compound & symmetry & case & theory & bulk modulus B$_0$ [GPa] \\
\hline
Cu$_6$PbWTe$_8$ & F$\bar{4}$3m, cubic & - & PET-OMAD-S (machine-learned potential) & 39 \\
Ta6V2Pt & Immm & - & PET-OMAD-S (machine-learned potential) & 197 \\
Al$_5$N$_4$As & R$\bar{3}$m, rhombohedral & - & r²SCAN & 170 \\
Ca2RuAgO6 & R3 & - & MACE-MPA-0 (machine-learned potential) & 50 \\
FeCo$_7$ & P$\bar{6}$m2, hexagonal & - & MEAM (force field) & 205 \\
Nb$_4$Mn & I4/m, tetragonal & - & PBEsol & 200 \\
Ti3Cu2Ga3 & P-62m & - & MACE-MPA-0 (machine-learned potential) & 112 \\
ZnPtAg$_3$ & Cm, monoclinic & - & PET-MAD-S 1.6 (machine-learned potential) & 110 \\
MnLi$_2$SiTe$_4$ & I$\bar{4}$2m, tetragonal & - & PBEsol & 31 \\
LiNbSe$_3$ & R$\bar{3}$, rhombohedral & - & PBEsol & 32 \\
Zr2BC & Cmcm & on the lattice of Zr2BN & PET-OMat-S (machine-learned potential) & 218 \\
SrCa$_2$MoN$_4$ & Pmn2$_1$, orthorhombic & - & PET-MAD-S 1.6 (machine-learned potential) & 80 \\
Pd$_7$Cu & Fm$\bar{3}$m, cubic & - & EAM (force field) & 188 \\
Fe4Cd3Ge & P4/mmm & on the lattice of Fe4Al3Ge & PBEsol & 345 \\
In3GaSb4 & I212121 & - & PET-OMat-S (machine-learned potential) & 38 \\
Nb$_2$Rh$_2$AlSb & I$\bar{4}$2d, tetragonal & on the lattice of Nb2Rh2InSb & r²SCAN & 140 \\
Ag2HgSnS2Te2 & Fmm2 & - & PET-MAD-S 1.6 (machine-learned potential) & 45 \\
Y3Au2Mg3 & P-62m & - & PET-OMat-S (machine-learned potential) & 58 \\
Sc$_4$GeTe$_3$ & Pm$\bar{3}$m, cubic & Immm order with 50% unlike pairs & MACE-MPA-0 (machine-learned potential) & 62 \\
Ga$_2$PAs & R$\bar{3}$m, rhombohedral & - & r²SCAN & 74 \\
Y2Rh5P2 & P4/mmm & - & PET-OMat-S (machine-learned potential) & 141 \\
Ba2GeTe3 & P-3m1 & on the lattice of Ba2SnTe3 & PET-OMat-S (machine-learned potential) & 25 \\
SrAsP$_2$ & P$\bar{1}$, triclinic & - & HSE06 & 47 \\
CdAl$_2$Te$_4$ & P$\bar{4}$2m, tetragonal & on the lattice of ZnAl2Te4 & r²SCAN & 45 \\
Ag$_3$Ga & Pm$\bar{3}$m, cubic & - & optPBE-vdW & 78 \\
B1 zinc polonide & - & - & HSE06 & 53 \\
FeCoPtNi & Pmmm, orthorhombic & - & PET-OMat-S (machine-learned potential) & 178 \\
YAlO$_2$S & P4mm, tetragonal & - & PBEsol & 125 \\
LaB$_2$C & R$\bar{3}$m, rhombohedral & - & LDA & 155 \\
Pt$_2$Pd$_3$Ni$_3$ & Pmmm, orthorhombic & - & PBEsol & 228 \\
SiGeO4 & I-4 & - & MACE-MPA-0 (machine-learned potential) & 27 \\
Hf$_2$Co$_6$C & Fm$\bar{3}$m, cubic & - & r²SCAN & 231 \\